DFT results

C vacancy near the interface of nitrided SiO2 on the polar faces of 4H-SiC, 3.2 Å into the 4H-SiC from interface 2, the C face, (000-1), of 4H-SiC against nitrided SiO2, at a site bonded to 4 Si by r2SCAN (remark: one site in one model; includes a wider rearrangement of the stack; the carrier is trapped on other atoms nearby; involves a charge that breaks a bond of the interface's own; not converged with the cell's size; the same calculation in HSE06 missed its lab check) -> E(+2/+1) − EV in terms of the 4H-SiC valence band edge 0.51 eV